- TiCl4 adsorbed on Al-terminated γ-TiAl(110) precovered with 3.7 CH3CH(CH2)CH3 per nm², 1.37 nm² cell: rev-vdW-DF2 (remark: the layer rearranges into a higher form than its reference, and a lower one may exist; may include a further rebuilding of the surface) minimum Ti-Ti bond length between adsorbate and surface 2.74 Å, shortest Ti–Al bond length between adsorbate and surface 2.92 Å, shortest Cl–Al bond length between adsorbate and surface 2.31 Å, longest titanium-chlorine bond length in the adsorbate 2.44 Å